CaBi3 (space group Cmcm)
functional: r²SCAN+rVV10
mean Bader basin volume (Ca): 15.5 Å³
mean Bader basin volume (Bi): 36.7 Å³

Ta$_{2}$NbRu (space group P4/mmm, no. 123)
functional: r2SCAN
mean Bader basin volume (Ta): 15.6 Å³
mean Bader basin volume (Nb): 15.7 Å³
mean Bader basin volume (Ru): 19.8 Å³

TaCoNi$_{6}$ (space group P4/mmm, no. 123)
functional: r2SCAN
mean Bader basin volume (Ta): 12.2 Å³
mean Bader basin volume (Co): 10.6 Å³
mean Bader basin volume (Ni): 11.3 Å³

SrMg$_{2}$Ga (space group P4/nmm, no. 129)
functional: r2SCAN
mean Bader basin volume (Sr): 22.0 Å³
mean Bader basin volume (Mg): 19.9 Å³
mean Bader basin volume (Ga): 47.2 Å³

Ba$_{2}$Mg$_{3}$In$_{5}$ (space group Ibam, no. 72)
functional: r2SCAN
mean Bader basin volume (Ba): 30.6 Å³
mean Bader basin volume (Mg): 10.3 Å³
mean Bader basin volume (In): 41.0 Å³

cubic antiperovskite Mg$_{3}$SbN
functional: r2SCAN
mean Bader basin volume (Mg): 5.7 Å³
mean Bader basin volume (Sb): 44.4 Å³
mean Bader basin volume (N): 20.4 Å³

Hf$_{4}$GaC$_{2}$ (space group Cmcm, no. 63)
functional: r2SCAN
mean Bader basin volume (Hf): 14.2 Å³
mean Bader basin volume (Ga): 23.7 Å³
mean Bader basin volume (C): 14.7 Å³

Li3Mn2US6 (space group C2/m, #12)
functional: r2SCAN
mean Bader basin volume (Li): 3.7 Å³
mean Bader basin volume (Mn): 11.4 Å³
mean Bader basin volume (U): 17.7 Å³
mean Bader basin volume (S): 27.7 Å³

Y2MgGa3 (space group Fmmm)
functional: r2SCAN
mean Bader basin volume (Y): 17.6 Å³
mean Bader basin volume (Mg): 7.8 Å³
mean Bader basin volume (Ga): 28.1 Å³

C$_{13}$H$_{11}$N$_{3}$OS (space group P$\bar{1}$, no. 2)
functional: r²SCAN+rVV10
mean Bader basin volume (C): 10.2 Å³
mean Bader basin volume (H): 6.1 Å³
mean Bader basin volume (O): 14.5 Å³
mean Bader basin volume (N): 12.5 Å³
mean Bader basin volume (S): 33.5 Å³

Rb2SrI3Br (space group Immm)
functional: r²SCAN+rVV10
mean Bader basin volume (Rb): 33.9 Å³
mean Bader basin volume (Sr): 18.7 Å³
mean Bader basin volume (I): 62.4 Å³
mean Bader basin volume (Br): 45.5 Å³

Cs$_{2}$SiBr$_{6}$ (space group Fm$\bar{3}$m, no. 225)
functional: r²SCAN+rVV10
mean Bader basin volume (Cs): 35.8 Å³
mean Bader basin volume (Si): 6.7 Å³
mean Bader basin volume (Br): 35.8 Å³